Simulation summary

Task: estimate the PBEsol at r2SCAN's lattice result for substitutional molybdenum on the indium site adjacent to an oxygen self-interstitial in bixbyite In2O3 (Ia-3) (charge +1, C1 symmetry).
Answer: oxygen–molybdenum bond distance in the defect center 1.806 angstrom